At the r²SCAN level, an O atom (neighbours Ga at 1.84 Å (which has 4 O), Zn at 1.85 Å (3 O), Zn at 1.90 Å (3 O); 2.82 Å from the defect) at an O vacancy (charge 0; the missing O was bonded to 1 In and 3 Zn; nearest metals Zn at 1.8 Å, In at 1.9 Å, Zn at 2.3 Å and Zn at 2.7 Å) in amorphous InGaZnO4 with a low mass density of 5.24 g cm⁻³ (remark: such values missed their lab check; a learned potential made the glass) shows a ¹⁷O QCC (C_Q) of 5.48 MHz and an asymmetry parameter η of the electric field gradient tensor of 0.27.

At the LAK on r2SCAN geometries level, an O atom (bonded to 3 In and 1 Ga at 1.92 to 2.35 Å) in amorphous indium gallium zinc oxide with an atomic ratio of In:Ga:Zn = 4:1:1 (defect-free, quenched sample 3) (remark: such values missed their lab check; a learned potential made the glass) shows a ¹⁷O QCC (C_Q) of -2.67 MHz.

According to r²SCAN, an O atom (bonded to 3 In and 1 Zn; 3.46 Å from the defect) at an O vacancy (charge 0; the missing O was bonded to 1 In and 2 Ga; nearest metals In at 1.5 Å, Ga at 1.7 Å, Ga at 2.8 Å, Zn at 3.2 Å and Zn at 3.3 Å) in amorphous indium gallium zinc oxide with an atomic ratio of In:Ga:Zn = 2:1:1 (remark: such values missed their lab check; a learned potential made the glass) has a ¹⁷O QCC (C_Q) of 1.13 MHz and an asymmetry parameter η of the electric field gradient tensor of 0.38.

At the HSE06 on r2SCAN geometries level, an O atom (bonded to 2 In and 2 Zn; 3.89 Å from the defect) at interstitial H (charge -1; as H on metal; nearest metals In at 2.0 Å, In at 2.0 Å, In at 2.5 Å, In at 3.0 Å and Zn at 3.1 Å) in amorphous indium gallium zinc oxide with an atomic ratio of In:Ga:Zn = 10:1:1 (remark: such values missed their lab check; a learned potential made the glass; usually not the lowest form at this charge) shows a ¹⁷O QCC (C_Q) of -1.72 MHz.

At the r²SCAN level, an O atom (bonded to 3 Ga at 1.87 to 1.95 Å) (the highest in coupling of 3 such) in amorphous Ga2O3 (defect-free, quenched sample 1) (remark: such values missed their lab check; a learned potential made the glass) shows a ¹⁷O QCC (C_Q) of 6.58 MHz and an asymmetry parameter η of the electric field gradient tensor of 0.43.

At the HSE06 on r2SCAN geometries level, an O atom (bonded to 3 In and 1 Zn at 2.05 to 2.20 Å) in amorphous oxide of In and Zn in the atomic ratio 1:2 (defect-free, quenched sample 2) (remark: such values missed their lab check; a learned potential made the glass) shows a ¹⁷O QCC (C_Q) of 2.40 MHz.

At the LAK on r2SCAN geometries level, an O atom (bonded to 2 In and 1 Ga at 1.87 to 2.32 Å) in amorphous indium gallium zinc oxide with an atomic ratio of In:Ga:Zn = 4:2:3 (defect-free, quenched sample 1) (remark: such values missed their lab check; a learned potential made the glass) shows a ¹⁷O QCC (C_Q) of 4.71 MHz.

At the r²SCAN level, an O atom (bonded to 4 In; 2.67 Å from the defect) at interstitial H (charge -1; as H on metal; nearest metals In at 1.8 Å, In at 1.9 Å, In at 2.8 Å, In at 2.9 Å and In at 3.5 Å) in amorphous In2O3 (remark: such values missed their lab check; a learned potential made the glass; usually not the lowest form at this charge) shows a ¹⁷O QCC (C_Q) of 2.45 MHz and an asymmetry parameter η of the electric field gradient tensor of 0.89.

At the HSE06 on r2SCAN geometries level, an O atom (bonded to 4 Zn; 3.22 Å from the defect) at interstitial H (charge -1; as H on metal; nearest metals Zn at 1.6 Å, Zn at 1.8 Å, In at 2.9 Å, Zn at 3.0 Å and In at 3.3 Å) in amorphous In-Ga-Zn oxide (In:Ga:Zn = 1:1:4) (remark: such values missed their lab check; a learned potential made the glass; usually not the lowest form at this charge) shows a ¹⁷O QCC (C_Q) of 1.30 MHz.

According to LAK on r2SCAN geometries, an O atom (bonded to 3 In; 3.08 Å from the defect) at an O vacancy (charge +2; the missing O was bonded to 2 In and 2 Zn; nearest metals In at 2.5 Å, Zn at 2.6 Å, Zn at 2.6 Å, Zn at 2.6 Å and In at 2.7 Å) in amorphous indium gallium zinc oxide with an atomic ratio of In:Ga:Zn = 5:1:6 (remark: such values missed their lab check; a learned potential made the glass; the sign means little, as η is near 1) has a ¹⁷O QCC (C_Q) of -3.21 MHz.